DFT results

When the Sb_Zn defect in wurtzite-derived ZnSiN2 (1 of 8 replaced) is calculated with r²SCAN+D4 (remark: doubtful: it includes the strain energy of another functional's geometry), the energy of substitution is 5.77 eV.
We ran PET-OMat-S (machine-learned potential) on Zr substituting for Ti (next to 4 Co, 6 Ti and 4 W) in Ti4WCo3 (P4/mmm) (1 in 16) and found that its energy of substitution is 0.58 eV.
We ran r²SCAN+rVV10 on Pb substituting for Fe in FeSn2 (Fmmm) (1 in 12) (remark: doubtful: it includes the strain energy of another functional's geometry) and found that its energy of substitution is 2.44 eV.
We ran r²SCAN+SOC on As substituting for Sb (next to 3 Al and 1 Ga) in Ga5Al3Sb8 (Cmm2) (1 in 16) (remark: doubtful: it includes the strain energy of another functional's geometry) and found that its energy of substitution is -0.47 eV.
When S substituting for O (1-fold site) in Sn3PO4F3 (P1) (1 in 12) is calculated with SCAN+rVV10 (remark: doubtful: it includes the strain energy of another functional's geometry), the energy of substitution is 3.29 eV.
When Cl substituting for O in NiC4N2H8O4 (C2/m) (1 in 8) is calculated with r²SCAN+rVV10, the energy of substitution is 3.07 eV.
When the Re_Co defect in Co3Si (P63/mmc) (1 of 18 replaced) is calculated with DFT-r2SCAN, the energy of substitution is 0.49 eV.
We ran r²SCAN+D3(BJ) on the Ge_Ga defect (site 2 of 2) in In4Ga3Sb7 (I-4m2) (1 of 6 replaced) (remark: doubtful: it includes the strain energy of another functional's geometry) and found that its energy of substitution is 1.16 eV.